Calculated properties

We ran r2SCAN meta-GGA on an O vacancy with 2 N in place of 2 O beside it near the interface of monoclinic HfO2(001) on amorphous SiO2 (0.7 Å into the monoclinic HfO2 from interface 1) (remark: one site in one model; a metastable level in HSE06; involves a charge at which two N have bonded as N2 or its anion; the defect moves or rebonds away from this site; the same calculation in HSE06 missed its lab check) and found that its height of the +5/+4 charge-state transition level above the valence band maximum of monoclinic HfO2 is 1.29 eV.